First-principles data

| Formula | Space group | Case | Functional | Remark | Result |
|---|---|---|---|---|---|
| HfO2 | No. 29 | yttrium substitutional on hafnium neighboring a titanium substitutional on hafnium (YHf–TiHf), charge 0, spin 1/2, about C1 symmetry, nucleus: Ti with 7 O at 1.88 to 2.29 Å, part of the defect, 2.15 Å from the atom with the most spin | hybrid DFT (HSE06) | transition-metal guests' couplings missed their lab check; a lower, rearranged state exists; much of the isotropic part may be the PAW potential's error; the electron may be partly the host's own; the orbital term is left out, and may be large | ⁴⁷Ti isotropic hyperfine coupling constant 3.49 MHz |
| Ti-substituted GaN (P63mc, Ga-site dopant fraction 6.25%, dopant concentration 2.7×10²¹ cm⁻³) | - | neutral dopants in periodic images, cell of undoped host at r2SCAN, Cs, no SOC | TASK on r2SCAN geometries | the same calculation in HSE06 missed its lab check; another form is close in energy, and other methods may prefer it; dopant states pin the Fermi level, so the carrier count is an estimate | optical effective mass along the c axis (undoped host, rigid bands, same electron concentration) 0.254 m0; optical effective mass normal to c of the undoped host at the same electron density in the rigid-band approximation 0.287 m0 |
| missing O atom near the interface of amorphous La2O3 with amorphous SiO2 | - | 0.8 Å into the amorphous La2O3 from interface 2, total charge +1, reaction: H in the O vacancy → the vacancy + H on a nearby anion | r2SCAN + transition-state theory with a kT/h prefactor | one path at one site in one model; not checked against measurements | log10 of the forward rate constant (s⁻¹) from the ZPE-corrected barrier at 125 °C -4.4; log10 of the forward rate constant (s⁻¹) from the ZPE-corrected barrier at 400 °C 2.9; base-10 logarithm of the reverse rate constant (s⁻¹) including zero-point energy at 125 °C 9.8; base-10 logarithm of the reverse rate constant (s⁻¹) including zero-point energy at 400 °C 11.3 |
| zinc blende InP | No. 216 | phosphorus-on-indium antisite neighboring a phosphorus-on-indium antisite (PIn–PIn), charge 0, C1 symmetry, local vibrational mode: the 13th highest of 15 found about its light atoms, in a phonon gap | DFT (r2SCAN) | its lab check passed, but had no case like this; further local modes may be missing | harmonic vibrational wavenumber 204 cm⁻¹ |